First-principles data

adsorbate-free Pt(111), surface Pt atom (bonded to 12 Pt; 2.3 Å below the surface's top heavy atom; one of 16 alike) by r2SCAN ΔSCF on r2SCAN+rVV10 geometries → Pt 4f7/2 core-level binding energy relative to EF (calibrated against one experimental peak) 71.01 eV, XPS chemical shift of Pt 4f7/2 from the substrate component -0.05 eV, initial-state component of the Pt 4f7/2 binding energy shift with respect to the substrate line 0.01 eV, final-state (screening) contribution to the Pt 4f7/2 binding energy shift from the substrate line -0.06 eV